Calculated properties

Compound  System  Functional  Remark  Nuclear quadrupole coupling constant C_Q of ¹⁷O [MHz]
glassy InGaZnO4  O atom (bonded to 2 Ga and 1 Zn; to 1 In, 2 Ga and 1 Zn without the defect; 3.03 Å from the defect) at an O vacancy holding two H (charge +2; as one H on metal and a hydroxyl; the missing O was bonded to 2 In and 1 Zn; nearest metals In at 2.0 Å, In at 2.3 Å, Zn at 2.7 Å, Ga at 3.4 Å and Ga at 3.6 Å)  HSE06 on r²SCAN geometries  such values missed their lab check; a learned potential made the glass; the structure isn't a minimum in HSE06  4.92